r2SCAN+rVV10 predicts that the (001) surface of Rb2MnF8 in Pnma (remark: the crystal distorts in a learned potential) has an electron affinity (semilocal DFT) of 7.76 eV and a semilocal ionization energy of 8.45 eV.
DFT-r2SCAN predicts that tetragonal PdZn3 in No. 139 has a total magnetic moment per atom of 0.00 Bohr magnetons per atom.